DFT results

cubic BAs [F-43m], at 12 GPa
functional: DFT (PBEsol)
effective mass of electrons: 0.28 m0